Calculations on Ag₃RhBr₂F₆ (C2/m, No. 12) with r²SCAN yield a d_NN(Rh–F) of 1.90 angstrom, a d_NN(Ag–F) of 2.49 angstrom and a d_NN(Ag–Br) of 2.56 angstrom. With r²SCAN, we obtain for Ba3Sr4Au2 (C2/m) a d_NN(Sr–Au) of 3.09 angstrom, a d_NN(Ba–Au) of 3.24 angstrom and a d_NN(Ba–Sr) of 4.17 angstrom. With r²SCAN, we obtain for Cr₂CN (Pmm2, No. 25) a d_NN(Cr–N) of 2.01 angstrom and a d_NN(Cr–C) of 2.02 angstrom. Calculations on LaRu₂P (Cmcm, No. 63) with r²SCAN yield a d_NN(Ru–P) of 2.36 angstrom and a d_NN(La–Ru) of 3.09 angstrom.